Computed values

transition state 1 of the Si(OH)2F-OSiH3 + OH⁻ reaction in water (Si–O scission, cluster model of SiO2), no further explicit waters, etchant at 1 mol/L, associative path; at this point: Si-O forms and H transfer by ωB97M-V/SMD//B3LYP-D4 => Wiberg bond index (WBI) for the Si-O bond to the departing group 0.71, IAO charge on the central Si atom 1.97 e, IAO atomic charge on the departing O atom -1.02 e, Si-O Wiberg bond order (forming bond) 0.16
first intermediate in the aqueous cleavage of the Si-O bond of Si(OCH2CH3)3-OCH2CH3 by water, 3 further explicit waters, in pure water, associative path; at this point: adduct by ωB97M-V/SMD//B3LYP-D4 => Wiberg bond index (WBI) for the Si-O bond to the departing group 0.26, IAO charge on the central Si atom 1.85 e, IAO atomic charge on the departing O atom -0.57 e